Computed values

zirconium(IV) carbide (ZrC) (Fm3̄m, #225), migration of the oxygen interstitial, lowest-energy state has O occupying a C site with that C displaced, partial pressures of H₂O and H₂ both 1 bar, assuming dilute solution and no compound by RPBE + harmonic transition-state theory on rescaled r²SCAN geometries and vibrations (remark: not checked against measurements; reaching this path from the most stable site may cost more) => log10 P (permeability in atoms/m/s, T = 100 °C) -29.1, log10 P (permeability in atoms/m/s, T = 400 °C) -6.9, log10 P (permeability in atoms/m/s, T = 800 °C) 3.4
OsAl intermetallic (Pm3̄m, #221), migration of the bromine interstitial, p(HBr) = p(H₂) = 1 bar, assuming a dilute solution and no compound formation by r²SCAN + harmonic transition-state theory (remark: not checked against measurements; the small cell strains the interstitial, raising its energy; the small cell strains the saddle, raising its energy) => log10 P (permeability in atoms/m/s, T = 100 °C) -116.8, log10 P (permeability in atoms/m/s, T = 400 °C) -57.2, log10 P (permeability in atoms/m/s, T = 800 °C) -29.5
niobium disilicide (NbSi₂) (P6₂22, #180), migration of the boron interstitial, direction of maximum diffusivity, lying in (001), in 1 bar B₂H₆ + 1 bar H₂, extrapolated from the dilute limit ignoring compound formation by PBEsol + harmonic transition-state theory on rescaled r²SCAN geometries and vibrations (remark: not checked against measurements) => log10 P (permeability in atoms/m/s, T = 100 °C) -13.0
tantalum heminitride (Ta₂N) (P3̄1m, #162), migration of the carbon interstitial, C on the N site with that N atom displaced, fastest direction, in the (001) plane, 1 bar each of CH₄ and H₂, dilute limit, no compound formation by r²SCAN + harmonic transition-state theory (remark: not checked against measurements; the lowest interstitial has a host atom off its site, which may take a high barrier to reach; in the undisturbed crystal it would dissolve less, bind to vacancies more strongly and perhaps move faster; reaching this path from the most stable site may cost more; beyond the dilute limit, so only a formal value) => log10 P (permeability in atoms/m/s, T = 400 °C) -1.6, log10 P (permeability in atoms/m/s, T = 800 °C) 9.2
elemental iron (Fe) (Im3̄m, #229), migration of the chlorine interstitial, ferromagnetic, 1 bar Cl₂, assuming a dilute solution and no compound formation by PBEsol + harmonic transition-state theory on rescaled RPBE geometries and vibrations (remark: not checked against measurements; the small cell strains the interstitial, raising its energy; the small cell strains the saddle, raising its energy) => log10 P (permeability in atoms/m/s, T = 100 °C) -46.2, log10 P (permeability in atoms/m/s, T = 400 °C) -17.8, log10 P (permeability in atoms/m/s, T = 800 °C) -4.5
tantalum nitride (Ta₅N₆) (P6₃/mcm, #193), migration of the oxygen interstitial, parallel to [001], where diffusion is fastest, H₂O and H₂ partial pressures of 1 bar each, dilute-solution approximation, ignoring compound formation by PBEsol + harmonic transition-state theory on rescaled r²SCAN geometries and vibrations (remark: not checked against measurements; the real crystal is probably full of vacancies, unlike this ideal one; a lower path may have been missed) => log10 P (permeability in atoms/m/s, T = 100 °C) -49.4, log10 P (permeability in atoms/m/s, T = 400 °C) -18.3, log10 P (permeability in atoms/m/s, T = 800 °C) -3.7
titanium monosilicide (TiSi) (Pnma, #62), migration of the argon interstitial, maximum over directions, along [010], 1 bar of argon, treated as a dilute solid solution with no compound phases by r²SCAN + harmonic transition-state theory (remark: not checked against measurements; the small cell strains the interstitial, raising its energy; the small cell strains the saddle, raising its energy; one hop wasn't confirmed by a DFT saddle, so a barrier may be higher) => log10 P (permeability in atoms/m/s, T = 100 °C) -143.4, log10 P (permeability in atoms/m/s, T = 400 °C) -72.7, log10 P (permeability in atoms/m/s, T = 800 °C) -39.9
titanium(IV) carbide (TiC) (Fm3̄m, #225), migration of the oxygen interstitial, lowest-energy state has O occupying a C site with that C displaced, partial pressures of H₂O and H₂ both 1 bar, assuming dilute solution and no compound by RPBE + harmonic transition-state theory on rescaled r²SCAN geometries and vibrations (remark: not checked against measurements; a lower path may have been missed) => log10 P (permeability in atoms/m/s, T = 100 °C) -55.7, log10 P (permeability in atoms/m/s, T = 400 °C) -22.0, log10 P (permeability in atoms/m/s, T = 800 °C) -6.3